rock-salt InN was studied in r2SCAN meta-GGA, where its Voigt–Reuss–Hill shear modulus equals 109.3 GPa, its polycrystalline Young's modulus (Hill) equals 274.2 GPa, its stiffness matrix element C11 equals 293.2 GPa, its stiffness matrix element C12 equals 132.1 GPa and its stiffness matrix element C44 equals 134.2 GPa. ordered Cs₀.₅Li₀.₅I (P3̄m1) was studied in DFT (PBEsol), where its Voigt–Reuss–Hill shear modulus equals 6.39 GPa, its polycrystalline Young's modulus (Hill) equals 16.77 GPa, its stiffness matrix element C11 equals 21.61 GPa, its stiffness matrix element C12 equals 8.49 GPa and its stiffness matrix element C13 equals 10.02 GPa.